Relaxed structures from a DFT study of Se on Si's site next to Te on Si's site in Si (Fd-3m)

They can include metastable forms and reference structures, such as a clean host or a free molecule. Learned potentials proposed many of the starting structures, and made any amorphous part.

A periodic cell (SeSi214Te), relaxed in HSE06:
216
Lattice="16.3327 0 0 0 0 16.3327 0 -16.3327 0" pbc="T T T"
Si 6.132 -15.651 0.682
Si 11.559 -15.65 0.663
Si 3.434 -12.898 0.686
Si 8.844 -12.929 0.683
Si 14.293 -12.915 0.679
Si 0.682 -10.201 0.682
Si 6.125 -10.208 0.686
Si 11.567 -10.208 0.682
Si 3.404 -7.489 0.683
Si 8.816 -7.517 0.689
Si 14.287 -7.488 0.684
Si 0.683 -4.774 0.663
Si 6.125 -4.766 0.682
Si 11.499 -4.834 0.682
Si 3.418 -2.04 0.679
Si 8.844 -2.046 0.684
Si 0.833 -15.5 0.77
Se 13.808 -2.524 1.163
Si 4.772 -14.288 2.041
Si 10.207 -14.297 2.041
Si 2.045 -11.56 2.04
Si 7.486 -11.568 2.042
Si 12.925 -11.566 2.046
Si 10.204 -8.854 2.046
Si 4.765 -8.847 2.042
Si 15.651 -8.847 2.043
Si 2.035 -6.126 2.041
Si 7.479 -6.129 2.046
Si 12.925 -6.127 2.046
Si 4.767 -3.408 2.046
Si 10.206 -3.408 2.046
Si 7.485 -0.682 2.043
Si 15.646 -14.265 2.056
Si 2.068 -0.687 2.056
Si 15.752 -3.559 2.197
Si 12.774 -0.581 2.197
Si 8.845 -15.658 3.406
Si 14.308 -15.65 3.412
Si 3.417 -15.646 3.412
Si 0.686 -12.915 3.412
Si 6.128 -12.928 3.405
Si 11.571 -12.94 3.4
Si 3.405 -10.205 3.405
Si 8.847 -10.213 3.407
Si 14.289 -10.208 3.404
Si 0.675 -7.487 3.406
Si 6.12 -7.486 3.407
Si 11.567 -7.491 3.404
Si 3.393 -4.762 3.4
Si 8.842 -4.766 3.404
Si 0.683 -2.024 3.412
Si 6.125 -2.044 3.404
Si 14.289 -4.834 3.472
Si 11.499 -2.044 3.472
Si 2.042 -14.291 4.764
Si 7.486 -14.292 4.761
Si 12.93 -14.298 4.764
Si 4.765 -11.568 4.762
Si 10.208 -11.576 4.763
Si 15.648 -11.563 4.771
Si 12.925 -8.854 4.768
Si 2.041 -8.847 4.761
Si 7.486 -8.847 4.764
Si 15.65 -6.173 4.811
Si 4.756 -6.124 4.763
Si 10.209 -6.124 4.762
Si 2.035 -3.402 4.764
Si 7.479 -3.407 4.768
Si 12.925 -3.407 4.766
Si 4.77 -0.684 4.771
Si 10.16 -0.683 4.811
Si 15.656 -0.677 4.776
Si 6.127 -15.653 6.126
Si 11.565 -15.658 6.126
Si 0.684 -15.649 6.13
Si 3.405 -12.928 6.122
Si 8.847 -12.934 6.124
Si 14.288 -12.929 6.128
Si 0.68 -10.206 6.126
Si 6.125 -10.208 6.124
Si 11.565 -10.213 6.124
Si 3.399 -7.486 6.124
Si 8.847 -7.486 6.124
Si 0.675 -4.768 6.126
Si 6.12 -4.768 6.124
Si 11.567 -4.766 6.129
Si 3.404 -2.045 6.128
Si 14.287 -2.046 6.127
Si 14.282 -7.517 6.155
Si 8.816 -2.05 6.156
Si 4.767 -14.288 7.481
Si 10.21 -14.292 7.486
Si 15.653 -14.288 7.484
Si 2.045 -11.566 7.481
Si 7.488 -11.569 7.484
Si 12.929 -11.568 7.486
Si 15.653 -8.861 7.5
Si 4.764 -8.845 7.483
Si 10.207 -8.847 7.486
Si 2.041 -6.123 7.485
Si 7.486 -6.125 7.486
Si 12.925 -6.129 7.492
Si 4.765 -3.403 7.486
Si 10.204 -3.407 7.492
Si 15.651 -3.405 7.486
Si 2.045 -0.679 7.484
Si 7.472 -0.68 7.5
Si 12.928 -0.682 7.486
Si 3.409 -15.652 8.838
Si 8.846 -15.653 8.844
Si 14.29 -15.651 8.839
Si 0.681 -12.924 8.838
Si 6.127 -12.929 8.844
Si 11.567 -12.928 8.844
Si 3.404 -10.206 8.844
Si 8.847 -10.208 8.846
Si 14.286 -10.208 8.847
Si 0.68 -7.487 8.844
Si 6.125 -7.486 8.846
Si 3.405 -4.766 8.843
Si 14.289 -4.766 8.846
Si 0.682 -2.043 8.839
Si 6.125 -2.047 8.847
Si 11.567 -2.044 8.846
Si 11.565 -7.486 8.851
Si 8.847 -4.768 8.851
Si 2.051 -14.282 10.193
Si 7.491 -14.288 10.204
Si 12.931 -14.288 10.199
Si 4.767 -11.566 10.204
Si 10.209 -11.568 10.206
Si 15.657 -11.553 10.192
Si 2.045 -8.842 10.204
Si 7.488 -8.845 10.207
Si 12.929 -8.847 10.206
Si 4.765 -6.124 10.206
Si 10.208 -6.124 10.215
Si 15.648 -6.132 10.201
Si 2.045 -3.402 10.199
Si 7.486 -3.403 10.206
Si 12.925 -3.407 10.204
Si 4.779 -0.675 10.192
Si 10.201 -0.684 10.201
Si 15.654 -0.679 10.194
Si 0.686 -15.647 11.544
Si 14.286 -12.898 11.537
Si 3.434 -2.047 11.537
Si 6.133 -15.652 11.563
Si 11.559 -15.646 11.554
Si 3.406 -12.926 11.565
Si 8.849 -12.928 11.566
Si 0.681 -10.2 11.563
Si 6.127 -10.206 11.567
Si 11.567 -10.205 11.566
Si 3.405 -7.484 11.566
Si 8.847 -7.486 11.573
Si 14.288 -7.489 11.567
Si 0.686 -4.774 11.554
Si 6.128 -4.766 11.566
Si 11.571 -4.762 11.578
Si 8.844 -2.045 11.567
Si 14.293 -2.04 11.554
Si 4.778 -14.282 12.92
Si 10.208 -14.291 12.93
Si 15.682 -14.23 12.868
Si 2.051 -11.555 12.92
Si 7.491 -11.566 12.926
Si 12.931 -11.561 12.927
Si 4.767 -8.842 12.926
Si 10.21 -8.847 12.931
Si 15.653 -8.846 12.926
Si 2.042 -6.125 12.93
Si 7.486 -6.123 12.931
Si 12.93 -6.125 12.936
Si 4.772 -3.402 12.927
Si 10.207 -3.402 12.936
Si 15.646 -3.418 12.903
Si 2.103 -0.651 12.868
Si 7.487 -0.679 12.926
Si 12.915 -0.687 12.903
Si 14.202 -15.5 14.139
Si 0.833 -2.131 14.139
Si 3.428 -15.647 14.285
Si 8.841 -15.649 14.288
Si 0.686 -12.905 14.285
Si 6.133 -12.924 14.29
Si 11.559 -12.915 14.285
Si 3.409 -10.2 14.29
Si 8.846 -10.206 14.292
Si 14.29 -10.201 14.289
Si 0.684 -7.492 14.288
Si 6.127 -7.487 14.292
Si 11.565 -7.487 14.297
Si 3.417 -4.774 14.285
Si 8.845 -4.768 14.297
Si 14.308 -4.774 14.289
Si 6.132 -2.043 14.289
Si 11.559 -2.024 14.289
Si 2.103 -14.23 15.622
Si 4.779 -11.553 15.647
Si 15.656 -6.138 15.648
Si 12.774 -3.559 15.552
Si 10.195 -0.677 15.648
Te 15.687 -0.646 15.617
Si 7.487 -14.288 15.651
Si 12.915 -14.265 15.659
Si 10.201 -11.563 15.656
Si 15.654 -11.556 15.65
Si 7.472 -8.861 15.651
Si 2.045 -8.846 15.651
Si 12.928 -8.848 15.653
Si 10.16 -6.173 15.654
Si 4.77 -6.132 15.656
Si 2.068 -3.418 15.659
Si 7.485 -3.405 15.653
Si 4.777 -0.679 15.65
